Calculated properties

HfO2 (space group Pca21), (100) surface
functional: r2SCAN meta-GGA
surface energy: 1.70 J/m2

BaCa2P2 (space group P-3m1, trigonal), (10-12) facet
functional: r2SCAN meta-GGA
surface energy: 0.62 J/m2

α-titanium silicon carbide, (20-21) facet
functional: r2SCAN meta-GGA
surface energy: 2.22 J/m2

Ce5Nb2O12 (space group C2/m, monoclinic), (001) facet
functional: r2SCAN meta-GGA
surface energy: 1.13 J/m2

AgMn4Se8 (space group F-43m, cubic), (100) facet
functional: r2SCAN meta-GGA
surface energy: 0.24 J/m2

Ba2CdSe3 (space group Pnma, orthorhombic), (102) facet
functional: r²SCAN+rVV10
surface energy: 0.69 J/m2

Na2MgSnTe4 (space group C2, monoclinic), (110) facet
functional: r²SCAN+rVV10
surface energy: 0.32 J/m2

silicon monosulfide (space group Pnma, orthorhombic), (101) facet
functional: r²SCAN+rVV10
surface energy: 0.09 J/m2

In5Te3 (space group Cmcm, orthorhombic), (311) facet
functional: r²SCAN+rVV10
remark: perhaps lowered by a distortion
surface energy: 0.35 J/m2

Ba2BiO4 (space group I4/mmm), (211) surface
functional: r2SCAN meta-GGA
surface energy: 0.48 J/m2

Li6Sr5 (space group Cmmm, orthorhombic), (001) facet
functional: r2SCAN meta-GGA
surface energy: 0.42 J/m2

Pd2InAl (space group Fm-3m), (110) surface
functional: r2SCAN meta-GGA
surface energy: 1.03 J/m2

Ga2TeS2 (space group I41md), (211) surface
functional: r2SCAN meta-GGA
remark: may be polar
surface energy: 0.58 J/m2

NaNbO3 (space group R3c), (11-20) surface
functional: r2SCAN meta-GGA
surface energy: 1.12 J/m2

Ca2Si5N8 (space group Cc, monoclinic), (001) facet
functional: r²SCAN+rVV10
remark: may be polar
surface energy: 2.37 J/m2

Zn2ScSbO6 (space group R3, rhombohedral), (10-14) facet
functional: r2SCAN meta-GGA
remark: may be polar
surface energy: 1.73 J/m2

Sc2GaS (space group Cmcm), (101) surface
functional: r²SCAN+rVV10
surface energy: 1.13 J/m2

Pr2Rh2Cu (space group Cmce, orthorhombic), (010) facet
functional: r2SCAN meta-GGA
surface energy: 1.32 J/m2

AsSe2 (space group P2_1, monoclinic), (25-2) facet
functional: r²SCAN+rVV10
surface energy: 0.26 J/m2

Sc4Zn (space group C2/m, monoclinic), (201) facet
functional: GGA-PBEsol
surface energy: 1.33 J/m2

CuGe2As3 (space group Cc, monoclinic), (010) facet
functional: GGA-PBEsol
surface energy: 0.72 J/m2

MnPd2As (space group Fm-3m, cubic), (331) facet
functional: r2SCAN meta-GGA
surface energy: 0.92 J/m2

Nb3Pd (space group Cmmm, orthorhombic), (112) facet
functional: GGA-PBEsol
surface energy: 2.31 J/m2

LiLaSe2 (space group R-3m, rhombohedral), (10-14) facet
functional: r2SCAN meta-GGA
surface energy: 0.39 J/m2

tristrontium aluminate (space group P2_1, monoclinic), (101) facet
functional: r2SCAN meta-GGA
surface energy: 1.10 J/m2

antiperovskite Ce3AlN, (110) facet
functional: r2SCAN meta-GGA
surface energy: 1.15 J/m2

Sn6S5 (space group C2/m, monoclinic), (11-1) facet
functional: r²SCAN+rVV10
remark: perhaps lowered by a distortion
surface energy: 0.24 J/m2

Pd2In3 (space group P-3m1), (10-10) surface
functional: r2SCAN meta-GGA
surface energy: 1.03 J/m2

EuDyCuS3 (space group Pnma), (100) surface
functional: r²SCAN+rVV10
surface energy: 0.94 J/m2

BaAg3Al5 (space group Cmcm, orthorhombic), (113) facet
functional: GGA-PBEsol
surface energy: 0.95 J/m2

TiPtSi (space group Pnma), (101) surface
functional: r2SCAN meta-GGA
surface energy: 2.29 J/m2

WC-type zirconium monotelluride, (10-11) facet
functional: r2SCAN meta-GGA
surface energy: 1.10 J/m2